Simulation summary

[DFT (PBE)] calcium lead telluride CaPbTe2 (P4/mmm): lowest zone-center optical phonon frequency (negative if imaginary) = 30.87 1/cm
[PET-OMat-S (machine-learned potential)] Ta2WCN2 (P-6m2): lowest zone-center optical phonon frequency (negative if imaginary) = 106.7 1/cm
[DFT (r2SCAN)] molybdenum disulphide, sheet, under an in-plane biaxial strain of -1.2%: lowest zone-center optical phonon frequency (negative if imaginary) = 287.1 1/cm
[RPBE] sulfur (P3121) (remark: doubtful: it relaxed to a cell whose proportions differ from the given one's by over 8%): lowest zone-center optical phonon frequency (negative if imaginary) = 62.74 1/cm
[DFT (PBEsol)] niobium diselenide, sheet, under an in-plane biaxial strain of -2.4%: lowest zone-center optical phonon frequency (negative if imaginary) = 132.0 1/cm
[PET-OMat-S (machine-learned potential)] zinc rhenium sulfide ZnReS4 (P2/m): lowest zone-center optical phonon frequency (negative if imaginary) = 74.87 1/cm
[DFT (PBE)] Ga2S3 (R-3c), on the lattice of In2S3: lowest zone-center optical phonon frequency (negative if imaginary) = -85.42 1/cm
[SCAN] Rh-Al compound RhAl3 (Pm-3m): lowest zone-center optical phonon frequency (negative if imaginary) = 127.4 1/cm
[PET-MAD-S 1.6 (machine-learned potential)] half-Heusler zirconium nickel tin (F-43m): lowest zone-center optical phonon frequency (negative if imaginary) = 195.1 1/cm
[DFT (PBEsol)] α-calcium hydride: lowest zone-center optical phonon frequency (negative if imaginary) = 127.1 1/cm, average electronic part of the relative permittivity = 4.686
[GFN1-xTB (tight binding)] B3 aluminum arsenide, uniaxial strain ε = -1.5% along [111]: lowest zone-center optical phonon frequency (negative if imaginary) = 340.6 1/cm
[DFT (PBEsol)] titanium niobium silicide TiNbSi2 (Cmmm), -1.2% equibiaxial strain in (001): lowest zone-center optical phonon frequency (negative if imaginary) = 60.01 1/cm
[DFT (PBEsol)] zinc-blende BP (F-43m), -4.5% uniaxial strain along [111], other dimensions held: lowest zone-center optical phonon frequency (negative if imaginary) = 832.0 1/cm, average electronic part of the relative permittivity = 9.393; vs lab value: unstrained BP (zinc-blende, F-43m): electronic permittivity = 8.2
[Stillinger-Weber (force field)] Zn2SeTe (P3m1): lowest zone-center optical phonon frequency (negative if imaginary) = 76.21 1/cm
[PET-OMat-S+D3(BJ) (machine-learned potential)] half-Heusler NiHfSi: lowest zone-center optical phonon frequency (negative if imaginary) = 251.5 1/cm
[PET-OMAD-S (machine-learned potential)] Nb3CN2 (Pmmn): lowest zone-center optical phonon frequency (negative if imaginary) = -115.2 1/cm
[PET-OMat-S (machine-learned potential)] GeSi2P4 (P21/m): lowest zone-center optical phonon frequency (negative if imaginary) = -115.7 1/cm
[DFT (PBEsol)] Mg3SbBi (P3m1), +1.6% equibiaxial strain in (0001): lowest zone-center optical phonon frequency (negative if imaginary) = 60.87 1/cm
[DFT (PBEsol)] yttrium indium aluminum oxide YIn2AlO6 (R3): lowest zone-center optical phonon frequency (negative if imaginary) = 137.3 1/cm
[optB86b-vdW] galena (lead(II) sulfide), +3.6% [001]/[110] shear strain: lowest zone-center optical phonon frequency (negative if imaginary) = 72.08 1/cm
[DFT (PBE)] Cd3SSe2 (P3m1): lowest zone-center optical phonon frequency (negative if imaginary) = 28.93 1/cm
[DFT (PBEsol)] Ta-Ru-Co-Al compound TaRuCoAl (P4mm): lowest zone-center optical phonon frequency (negative if imaginary) = 143.1 1/cm
[Stillinger-Weber (force field)] Zn2SSe (P-4m2), +1.5% biaxial strain in the (001) plane: lowest zone-center optical phonon frequency (negative if imaginary) = 138.4 1/cm
[PET-OMAD-S (machine-learned potential)] HfTiMoN3 (P3m1): lowest zone-center optical phonon frequency (negative if imaginary) = 107.2 1/cm
[DFT (PBEsol)] TaMn2 (P63/mmc), +1.6% biaxial strain in the (0001) plane: lowest zone-center optical phonon frequency (negative if imaginary) = 70.15 1/cm
[PET-OMAD-S (machine-learned potential)] GaInNSb (P3m1): lowest zone-center optical phonon frequency (negative if imaginary) = 52.22 1/cm
[DFT (PBE)] ScF3 (Fm-3m): lowest zone-center optical phonon frequency (negative if imaginary) = -210.5 1/cm
[PET-OMAD-S (machine-learned potential)] ordered Ta0.75Nb0.25C (C2/m): lowest zone-center optical phonon frequency (negative if imaginary) = 84.50 1/cm
[DFT (PBEsol)] ordered Mg0.75Zn0.25Se (P-43m): lowest zone-center optical phonon frequency (negative if imaginary) = 71.52 1/cm, average electronic part of the relative permittivity = 5.329, orientationally averaged refractive index in the long-wavelength limit = 2.308, birefringence (ne − no) = 0.000
[DFT (PBEsol)] α-gallium nitride, under uniaxial strain of +2% in the [0001] direction, other dimensions fixed: lowest zone-center optical phonon frequency (negative if imaginary) = 137.6 1/cm, average electronic part of the relative permittivity = 5.984, orientationally averaged refractive index in the long-wavelength limit = 2.446; vs lab value: unstrained GaN (P63mc): refractive index = 2.32 (at 1550 nm); unstrained GaN (wurtzite, P63mc): electronic permittivity = 5.2 (averaged over three Cartesian directions)
[PET-OMAD-S (machine-learned potential)] ordered In0.5Ga0.5Sb (P3m1), P = 6 GPa: lowest zone-center optical phonon frequency (negative if imaginary) = 18.98 1/cm
[DFT (PBE)] CdIn4As4Te (R3m): lowest zone-center optical phonon frequency (negative if imaginary) = 25.16 1/cm